Calculated properties

HSE06 predicts that wurtzite-structure ZnO containing 4.17 at.% sodium and 4.17 at.% gallium relative to total cations (stress-free, one quasi-random Zn44Na2Ga2O48 cell) (remark: this method missed its lab check) has a computed energy band gap (counting any defect levels) of 2.48 eV.